crystal & case & theory & remark & result \\
\hline
gas-phase reaction Ta(N(CH3)2)5 → Ta(CH3NCH2)(N(CH3)2)3 + HN(CH3)2 & - & ωB97M(2)//PBE0-D3(BJ) & the same calculation in ωB97M-V missed its lab check on main-group barriers & activation enthalpy at 298 K (one step) 143.7 kJ/mol \\
Ni(PF3)3 + NH3 → NiH(NH2)(PF3)3 (gas phase, oxidative addition) & - & r2SCAN-D4//ωB97X-D3(BJ) & the same calculation in ωB97M-V missed its lab check on activation energies & activation enthalpy at 298 K (from separated reactants, triplet path) 240.1 kJ/mol \\
the gas-phase reaction RuO4 + Si(NH2)(OSiH3)3 → RuO3(NHSi(OSiH3)3)(OH) & second reactant: a molecular model of an amino group on oxide; surface modeled: silicon oxynitride & PBE0-D3(BJ)//ωB97X-D3(BJ) & not checked against measurements; spin-contaminated; part of the path wasn't followed, so the barrier may be higher & activation enthalpy at 298 K (from separated reactants, singlet path) 115.8 kJ/mol \\
gas-phase reaction SiH2Br2 → SiHBr + HBr & - & rev-vdW-DF2//ωB97M-V & the same calculation in ωB97M-V missed its lab check on main-group barriers; the saddle lies below the separated products & activation enthalpy at 298 K (one step) 224.5 kJ/mol \\
gas-phase reaction B(OMe)3 + H2O → B(OH)(OMe)2 + MeOH & - & ωB97M(2)//PBE0-D3(BJ) & not checked against measurements; the barrier from the reactants' complex may be much higher & activation enthalpy at 298 K (one step, from separated reactants) 95.8 kJ/mol \\
exchange reaction MoCl5(g) + SiH(CH3)3(g) → MoHCl4(g) + SiCl(CH3)3(g) & - & ωB97M-V//ωB97X-D3(BJ) & not checked against measurements & activation enthalpy at 298 K (from separated reactants, doublet path) 12.0 kJ/mol \\
gas-phase reaction SnMe(NMe2)3 + HF → SnMeF(NMe2)2 + HNMe2 & - & CCSD(T)//PBE0-D3(BJ) & not checked against measurements; the reactants first form a complex; the barrier from the reactants' complex may be much higher & activation enthalpy at 298 K (one step, from separated reactants) -52.4 kJ/mol \\
gas-phase reaction MoO2Br2 + Si(NH2)4 → MoO(OSi(NH2)3)(NH2)Br2 & second reactant: a molecular model of an amino group; surface modeled: silicon nitride & PBE0-D3(BJ)//ωB97X-D3(BJ) (ωB97X-V for some structures) & not checked against measurements; another of the model's groups binds in the highest saddle, which may lie too low & activation enthalpy at 298 K (from separated reactants, singlet path) -15.1 kJ/mol \\
gas-phase reaction Zr(OtBu)4 → Zr(OH)(OtBu)3 + Me2C=CH2 & - & r2SCAN-D4//PBE0-D3(BJ) & not checked against measurements & activation enthalpy at 298 K (one step) 226.4 kJ/mol \\
protolytic elimination of HBr from TaBr5 + HI to form TaBr4I in the gas phase & - & PBE0-D3(BJ)//ωB97X-D3(BJ) & the same calculation in ωB97M-V missed its lab check on activation energies; the saddle lies below the separated products & activation enthalpy at 298 K (from separated reactants, singlet path) 7.1 kJ/mol \\
gas-phase reaction Nb(OtBu)5 + H2O → Nb(OH)(OtBu)4 + tBuOH & - & r2SCAN-D4//PBE0-D3(BJ) & not checked against measurements; the saddle lies below the separated products; the reactants first form a complex; the barrier from the reactants' complex may be much higher & activation enthalpy at 298 K (one step, from separated reactants) -28.3 kJ/mol \\
the gas-phase abstraction ReF6 + H → ReF5 + HF & - & r2SCAN-D4//ωB97X-D3(BJ) & the same calculation in ωB97M-V missed its lab check on activation energies; strong spin-orbit coupling is left out & activation enthalpy at 298 K (from separated reactants, triplet path) -1.9 kJ/mol \\
gas-phase oxidative addition Ru(CH3)Cp(CO) + NH3 → RuH(CH3)(NH2)Cp(CO) & - & ωB97M-V//ωB97X-D3(BJ) & this method missed its lab check on activation energies & activation enthalpy at 298 K (from separated reactants, singlet path) 45.4 kJ/mol \\
gas-phase reaction Hf(CH3)2Cp2 + cyclo[OSiH2OSiH2OSiH2OSiH2] → Hf(OSiH2OSiH2OSiH2OSiH2CH3)(CH3)Cp2 & second reactant: a molecular model of a siloxane ring of four Si; surface modeled: silica & ωB97M-V//ωB97X-D3(BJ) & not checked against measurements & activation enthalpy at 298 K (from separated reactants, singlet path) 62.6 kJ/mol \\
gas-phase reaction Al(C2H5)2(EtCp) → Al(C2H5)2(CH3) + cyclo[C(CH2)CHCHCHCH] & - & r2SCAN-D4//PBE0-D3(BJ) & the same calculation in ωB97M-V missed its lab check on main-group barriers; a bond opens before this saddle, over an unknown barrier & activation enthalpy at 298 K (one step) 169.3 kJ/mol \\
the gas-phase reaction CoCp2 + Si(OH)(NH2)3 → Co(OSi(NH2)3)Cp + CpH & second reactant: a molecular model of a silanol on nitride; surface modeled: silicon nitride & PW6B95-D3(BJ)//ωB97X-D3(BJ) & not checked against measurements; another of the model's groups binds in the highest saddle, which may lie too low; part of the path wasn't followed, so the barrier may be higher & activation enthalpy at 298 K (from separated reactants, doublet path) 96.6 kJ/mol \\